{"formula": "B2CTe", "sg": "R3m", "case": "sheet, 4 layers", "xc": "rVV10", "average nearest-neighbour interatomic distance [Å]": 1.801, "distance between the outermost atomic planes [Å]": 21.82, "avg. interlayer spacing [Å]": 6.244}
{"formula": "Pt", "sg": "Fm-3m", "case": "(001) surface, 15.9 Å film", "xc": "GGA-PBE", "average nearest-neighbour interatomic distance [Å]": 2.786, "film thickness measured between the outermost atomic centers [Å]": 13.78, "shortest interatomic distance d_min [Å]": 2.768}
{"formula": "rock-salt MgS", "sg": "Fm-3m", "case": "(001) surface, 10.4 Å film", "xc": "GGA-PBE", "average nearest-neighbour interatomic distance [Å]": 2.564, "film thickness measured between the outermost atomic centers [Å]": 8.001, "shortest interatomic distance d_min [Å]": 2.512}
{"formula": "HfSnO4", "sg": "Cmmm", "case": "(100) facet, 10.1 Å film", "xc": "LDA", "average nearest-neighbour interatomic distance [Å]": 2.005, "film thickness measured between the outermost atomic centers [Å]": 9.244, "shortest interatomic distance d_min [Å]": 1.946}
{"formula": "Ag3As", "sg": "P6_3/mmc", "case": "(0001) facet, 9.6 Å film", "xc": "GGA-PBE", "average nearest-neighbour interatomic distance [Å]": 2.890, "film thickness measured between the outermost atomic centers [Å]": 7.188, "shortest interatomic distance d_min [Å]": 2.877}
{"formula": "Zn4SSeTe2", "sg": "P3m1", "case": "(11-20) surface, 6.1 Å film", "xc": "GGA-PBEsol", "average nearest-neighbour interatomic distance [Å]": 2.415, "film thickness measured between the outermost atomic centers [Å]": 4.701, "shortest interatomic distance d_min [Å]": 2.243}
{"formula": "Ga3As2Sb", "sg": "I-4m2", "case": "(100) facet, 8.2 Å film", "xc": "GGA-PBEsol", "average nearest-neighbour interatomic distance [Å]": 2.477, "film thickness measured between the outermost atomic centers [Å]": 6.797, "shortest interatomic distance d_min [Å]": 2.421}
{"formula": "PbSn", "sg": "Pmma", "case": "(100) surface, 7.1 Å film", "xc": "GGA-PBEsol", "average nearest-neighbour interatomic distance [Å]": 2.926, "film thickness measured between the outermost atomic centers [Å]": 5.534, "shortest interatomic distance d_min [Å]": 2.819}
{"formula": "wurtzite InP", "case": "(11-20) facet, 8.4 Å film", "xc": "GGA-PBE", "average nearest-neighbour interatomic distance [Å]": 2.538, "film thickness measured between the outermost atomic centers [Å]": 6.730, "shortest interatomic distance d_min [Å]": 2.515}
{"formula": "Li2SnN2", "sg": "P-3m1", "case": "(10-11) surface, 5.1 Å film", "xc": "GGA-PBE", "average nearest-neighbour interatomic distance [Å]": 2.124, "film thickness measured between the outermost atomic centers [Å]": 4.353, "shortest interatomic distance d_min [Å]": 2.097}
{"formula": "In5P3As2", "sg": "I-4m2", "case": "(100) facet, 6.3 Å film", "xc": "GGA-PBEsol", "average nearest-neighbour interatomic distance [Å]": 2.560, "film thickness measured between the outermost atomic centers [Å]": 4.827, "shortest interatomic distance d_min [Å]": 2.525}
{"formula": "SnSeS", "sg": "P1", "case": "sheet, 1 layer", "xc": "PBE+D3(BJ)", "average nearest-neighbour interatomic distance [Å]": 2.625, "distance between the outermost atomic planes [Å]": 3.245, "lattice parameter a [Å]": 6.472, "b [Å]": 11.21}
{"formula": "MgHg2Te3", "sg": "I-4m2", "case": "(100) facet, 9.2 Å film", "xc": "r²SCAN", "average nearest-neighbour interatomic distance [Å]": 2.773, "film thickness measured between the outermost atomic centers [Å]": 7.537, "shortest interatomic distance d_min [Å]": 2.747}
{"formula": "Cu2InAlO4", "sg": "P-3m1", "case": "(10-10) surface, 8.0 Å film", "xc": "GGA-PBEsol", "average nearest-neighbour interatomic distance [Å]": 1.876, "film thickness measured between the outermost atomic centers [Å]": 7.657, "shortest interatomic distance d_min [Å]": 1.821}
{"formula": "RuCoCu2", "sg": "P3m1", "case": "(11-20) facet, 6.4 Å film", "xc": "GGA-PBEsol", "average nearest-neighbour interatomic distance [Å]": 2.422, "film thickness measured between the outermost atomic centers [Å]": 5.064, "shortest interatomic distance d_min [Å]": 2.356}
{"formula": "CuPt-ordered Ga2PAs", "case": "(11-20) facet, 3.9 Å film", "xc": "GGA-PBEsol", "average nearest-neighbour interatomic distance [Å]": 2.322, "film thickness measured between the outermost atomic centers [Å]": 2.588, "shortest interatomic distance d_min [Å]": 2.285}
{"formula": "TiVO4", "sg": "Cmmm", "case": "(010) facet, 13.2 Å film", "xc": "GGA-PBE", "average nearest-neighbour interatomic distance [Å]": 1.879, "film thickness measured between the outermost atomic centers [Å]": 12.50, "shortest interatomic distance d_min [Å]": 1.792}
{"formula": "Sc3Ga2N5", "sg": "I4/mmm", "case": "(110) surface, 4.4 Å film", "xc": "GGA-PBEsol", "average nearest-neighbour interatomic distance [Å]": 2.096, "film thickness measured between the outermost atomic centers [Å]": 2.206, "shortest interatomic distance d_min [Å]": 2.021}
{"formula": "WMo2S2Se4", "sg": "Cm", "case": "sheet, 1 layer", "xc": "PBE+D3(BJ)", "average nearest-neighbour interatomic distance [Å]": 2.472, "distance between the outermost atomic planes [Å]": 3.384, "lattice parameter a [Å]": 3.243, "b [Å]": 16.82}
{"formula": "FeB-type TiSi", "sg": "Pnma", "case": "(100) surface, 6.5 Å film", "xc": "GGA-PBEsol", "average nearest-neighbour interatomic distance [Å]": 2.428, "film thickness measured between the outermost atomic centers [Å]": 4.804, "shortest interatomic distance d_min [Å]": 2.364}
{"formula": "HfZrCN", "sg": "P4/mmm", "case": "(110) surface, 9.2 Å film", "xc": "GGA-PBE", "average nearest-neighbour interatomic distance [Å]": 2.220, "film thickness measured between the outermost atomic centers [Å]": 7.087, "shortest interatomic distance d_min [Å]": 2.121}
{"formula": "ScSb3SeTe5", "sg": "Cm", "case": "sheet, 2 layers", "xc": "PBE+D3(BJ)", "average nearest-neighbour interatomic distance [Å]": 2.864, "distance between the outermost atomic planes [Å]": 17.52, "avg. interlayer spacing [Å]": 10.02}
{"formula": "Li2GaPTe", "sg": "P4/mmm", "case": "(110) facet, 5.0 Å film", "xc": "GGA-PBEsol", "average nearest-neighbour interatomic distance [Å]": 2.529, "film thickness measured between the outermost atomic centers [Å]": 3.066, "shortest interatomic distance d_min [Å]": 2.362}
{"formula": "CdZnCl4", "sg": "C2/m", "case": "sheet, 2 layers", "xc": "PBE+D3(BJ)", "average nearest-neighbour interatomic distance [Å]": 2.513, "distance between the outermost atomic planes [Å]": 8.762, "avg. interlayer spacing [Å]": 5.881}